formula	symmetry	case	method	remark	relative defect energy ΔE at a cubic (k) site 0.9 Å from the fault mid-plane towards the anion-polar face [eV]	E_seg (cubic stacking, 1.6 Å from the fault midplane toward the cation face) [eV]	relative defect energy ΔE at a cubic (k) site 3.5 Å from the fault mid-plane towards the anion-polar face [eV]	E_seg (cubic stacking, 4.1 Å from the fault midplane toward the cation face) [eV]	segregation energy E_seg (negative if favourable) in locally hexagonal stacking, 13.5 Å from the fault centre on the anion-face side [eV]
SiC	P63mc	one V atom replacing Si at a (6,2) stacking fault (double Shockley type) on the (0001) plane, 4H polytype, Zhdanov notation read towards the Si face, charge state +1, referenced to its bulk cubic site on the lower-energy side of the polar fault	r²SCAN (VASP)	not checked against measurements; uncertain by about 0.01 eV from the potential step across the fault	0.082	0.144	0.037	0.208	0.015